DFT results

- hydrogen-terminated silicon (100)-(2×1) with one hydrogen atom at each end of every dimer, band of the antisymmetric C-H stretch of CH3 bonded to C (12 modes per cell) at the reacting site after the step Si-H* + Hf(NEt2)4 → Si-Hf(NEt2)3* + HNEt2, 1.2 nm² surface cell: PBEsol (remark: the product may have lower forms) mean length of the stretching bonds 1.103 Å
- Q³ α-cristobalite SiO2(101) surface (4.9 SiOH nm⁻²), band of the Si-O stretch of OH bonded to Si (mixed with the bend of OH bonded to Si; motion of the slab's own bonds; the lower in wavenumber of 2 such; 2 modes per cell) at the reacting site after the step O-Ru(C5H5)* + H2O + H2O → O-Ru(OH)* + CpH + H2O (earlier: RuCp2 binds at O-H and loses Cp as CpH), 1.6 nm² surface cell: rev-vdW-DF2 (remark: the product may have lower forms) mean length of the stretching bonds 1.650 Å
- adsorbate-free Ru(0001), band of the Si-C stretch of CH3 bonded to Si (the lower in wavenumber of 2 such; one mode per cell) at the reacting site after the step SiMe3* → SiMe2* + Me* (earlier: SiMe3(NMe2) dissociates at its bond to NMe2), 1.0 nm² surface cell: r²SCAN+rVV10 (remark: the product may have lower forms) mean length of the stretching bonds 1.924 Å, Cartesian force constant between the bond's two atoms (along the bond) 9.4 eV/Å²
- amorphous InGaZnO4 with 6.9 OH/nm², band of the C-C stretch of CH3 bonded to C (one mode per cell) at the reacting site after the step O-H* + ZnEt2 → O-ZnEt* + C2H6, 1.2 nm² surface cell: r²SCAN+rVV10 (remark: one small patch, and a learned potential made the glass; the product may have lower forms) mean length of the stretching bonds 1.531 Å